Simulation summary

crystal	space group	method	remark	result	lab value
cubic KBr (110)/cubic InSb (110) interface, coincidence cell 2	-	r2SCAN+rVV10 with HSE06 band edges	-	VBO (film relative to the substrate) -3.35 eV; CBO (film relative to the substrate) 2.07 eV	-
1L-SnO on a 1T-TaS2 electrode	-	r2SCAN+rVV10	-	unrelaxed work of separation W_sep 0.243 J/m^2; height of the monolayer above the substrate surface 3.47 angstrom; contact work function 5.19 eV; sheet-induced vacuum level shift -0.304 eV	-
rock-salt LiF (100)/tetragonal SrMoO4 (001) interface	-	r2SCAN+rVV10 with HSE06 band edges	-	VBO (film relative to the substrate) -1.28 eV; CBO (film relative to the substrate) 5.39 eV	-
monoclinic Bi2In4S9 (001)/orthorhombic Bi2S3 (100) interface	-	r2SCAN+rVV10 with HSE06 band edges	-	VBO (film relative to the substrate) 0.0723 eV; CBO (film relative to the substrate) 0.751 eV	-
cubic CaSe (100)/rock-salt NiO (100) interface	-	r2SCAN+rVV10	-	ideal work of separation (W_sep) 0.678 J/m^2; shortest nearest-neighbor distance across the interface 2.74 angstrom; interface dipole Δ 0.289 eV	-
orthorhombic YAlO3 (100)/cubic C (110) interface, coincidence cell 2	-	r2SCAN+rVV10 with HSE06 band edges	-	VBO (film relative to the substrate) -1.90 eV; CBO (film relative to the substrate) 0.149 eV	-
orthorhombic Ta2N3Cl	Fmmm	DFT-r2SCAN	-	calculated energy gap 0.00 eV	-
rock-salt KF (100)/tetragonal Cu2WS4 (001) interface	-	r2SCAN+rVV10	-	ideal work of separation (W_sep) 0.218 J/m^2; shortest nearest-neighbor distance across the interface 3.42 angstrom; interface dipole Δ -0.496 eV	-
junction between β-(Al0.125Ga0.875)2O3 and β-AlGaO3 (substrate: β-Al0.75In0.25GaO3(001))	-	a dielectric-dependent hybrid + spin-orbit coupling	this method failed a lab check: barrier for holes	VBO (first layer relative to the second layer) 0.0927 eV	-
tetragonal BeZnGe2As4	I-4	G0W0 with spin-orbit coupling	-	calculated energy gap 1.36 eV	-
Tl3Sr2YO8	P21/m	DFT-r2SCAN	-	volume 14.8 A^3/atom	-
PtSi on InGaAs2(001)	-	r2SCAN with HSE06 band edges	this method failed a lab check: a barrier's change between two contacts on one III–V crystal; this method failed a lab check: a barrier's change between two nitrides or other such compounds on Si or Ge	electron barrier height 0.0617 eV; hole barrier height 0.457 eV	-
rock-salt CdO (100)/monoclinic BiO2 (11-1) interface	-	r2SCAN+rVV10 with HSE06 band edges	-	VBO (film relative to the substrate) 1.18 eV; CBO (film relative to the substrate) -0.251 eV	-
SiO2	Pn-3m	DFT-r2SCAN	-	bulk modulus K 303 GPa	SiO2 (amorphous): bulk modulus 36.9 GPa
hexagonal Ti (0001)/c-BN (110) interface	-	r2SCAN+rVV10	this method failed a lab check: work of separation	ideal work of separation (W_sep) 3.85 J/m^2	-
Pm-3m KMgF3(110) on Fd-3m CoAl2O4(110), fit 2	-	r2SCAN+rVV10 with HSE06 band edges	-	VBO (film relative to the substrate) -4.55 eV; CBO (film relative to the substrate) 0.159 eV	-